Calculated properties

A Fe-for-Ga substitution neighboring a vacant N site in wurtzite GaN in #186 (charge 0, spin 2, about Cs symmetry, nucleus: Ga with 4 N at 1.92 to 1.96 Å, 3.16 Å from the atom with the most spin, mean of 4 alike) was studied in r2SCAN on HSE06 geometries, where its quadrupole coupling eQVzz/h of ⁶⁹Ga equals -6.91 MHz and its net spin on the atom (in its Voronoi cell) equals 0.009 electrons.